- pristine W(110), ordered monolayer of the carboxylic acid C13H23F3O2 (R-COOH → RCOO* + ½ H2, R = 12,12,12-trifluorododecyl), 4.04 molecules/nm², 2 per cell: BEEF-vdW on rev-vdW-DF2 geometries (remark: not checked against measurements; a carboxylate has bent over, and binds through its carbon too) energy change per molecule on reaction of the gas with the uncoated surface (negative if energy is released) -2.58 eV
- amorphous SiO₂ with a free OH density of 1.4 nm⁻², etch step (*O)SiF3 + H2O(g) → *OH + SiF3(OH)(g) (H2O breaking the last Si-O back bond; once the site has reacted with 2 HF), Si center with bond distances of 1.56, 1.57 and 1.58 Å to F and 1.59 Å to O before reaction, 1.59 Å bond cleaved, 1.45 nm² simulation cell: HSE06-D3(BJ)//r²SCAN+rVV10 (remark: one patch of a glass that a learned potential made; one site of one small amorphous model; the surface is metastable, as it has a lower form) calculated electronic gap of the starting thin slab model, counting surface states 6.79 eV, pre-reaction highest occupied energy level of the slab with respect to vacuum -8.91 eV, lowest unoccupied level of the slab relative to the vacuum level before reaction -2.13 eV, calculated Eg of the thin slab at the TS, surface states included 6.90 eV, calculated thin-slab E_gap incl. surface states after reaction and desorption of any volatile product 6.75 eV, E_HOMO of the reacted slab (E_vac = 0, any gas product removed) -8.75 eV
- SiC in P6₃mc, #186, 6H polytype, [0001] uniaxial tension, all other stress components zero: r²SCAN lowest vibrational frequency of a small supercell strained 12.5% in tension (rigid translations removed, imaginary shown as negative) 4.02 THz
- monoclinic HfO2 in P21/c, C on O's site next to La on Hf's site, on the O site with 3 Hf neighbours at a mean 2.08 Å, net spin 1 μB at charge +2 and 2 μB at charge +1, in a metastable form at charge +2: HSE06 + one-dimensional multiphonon theory (remark: it has rearranged away from the named sites; one charge is never the lowest (negative U); the host also self-traps holes; from an extrapolated curve; other routes probably dominate; such values missed their lab check badly, and real capture can be far faster) hole capture cross-section σp at room temperature via direct multiphonon emission, defect charge q = +1 before capture 1.5e-22 cm², hole capture cross-section σp at 150 K via direct multiphonon emission, defect charge q = +1 before capture 5.6e-24 cm², hole capture cross-section σp at 450 K via direct multiphonon emission, defect charge q = +1 before capture 1.2e-21 cm², direct multiphonon rate coefficient for hole capture at room temperature into the defect with initial charge q = +1 1e-15 cm³/s, activation energy of the hole capture cross section near 300 K for charge state +1 0.13 eV
- InGaZnO4 in P2/m, N on O's site next to N on O's site, Ga and Zn ordered in rows, charge +2, spin 1, on the O site with 2 Ga and 2 Zn at a mean 1.99 Å and the O site with 3 In and 1 Zn at a mean 2.12 Å, about C1 symmetry, nucleus: In with 5 O at 2.08 to 2.31 Å and 1 N at 2.22 Å, 2.22 Å from the atom with the most spin: PBEsol on HSE06 geometries (remark: the ground state is unsure; the isotropic part lacks core polarization) A_iso(¹¹⁵In) 286 MHz, ¹¹⁵In anisotropic HF coupling A_aniso (A∥ = A_iso + 2A_aniso) 13.9 MHz
- monoclinic ZrO2 in P21/c, Sc on Zr's site next to a vacancy of O, charge +2, spin 1/2, on the O site with 3 Zr at a mean 2.09 Å, about C1 symmetry, nucleus: Zr with 7 O at 2.05 to 2.36 Å, 2.36 Å from the atom with the most spin: DD-PBE0 on HSE06 geometries ⁹¹Zr quadrupole coupling constant CQ -37.9 MHz, N↑ − N↓ in the atom's Voronoi cell -0.009 electrons
- ordered Hf₀.₅Zr₀.₅O₂ in Pc, #7, Rh on the Hf site (Rh_Hf), polar orthorhombic phase, Hf and Zr in alternate (001) planes, charge +1, spin 1, about C1 symmetry, nucleus: Hf with 7 O at 2.02 to 2.40 Å, 3.43 Å from the atom with the most spin: HSE06 (remark: hardly checked against measurements for such a metal; the isotropic part lacks core polarization) hafnium-177 hyperfine interaction tensor eigenvalue closest to zero 2.62 MHz, intermediate-magnitude principal value of the ¹⁷⁷Hf hyperfine tensor 2.85 MHz, ¹⁷⁷Hf principal hyperfine coupling constant (largest in magnitude) 4.39 MHz
- TiN(111), with a full layer of NH in the places of the next N, band of the N-H stretch of NH bonded to three Ti (7 modes per cell) at the reacting site before the step N-H* + MoO2Cl2 → N-MoO2Cl* + HCl, 0.9 nm² cell: PBEsol (remark: not checked against measurements; an idealized termination) surface-normal component of the infrared intensity per cell 5.4 km/mol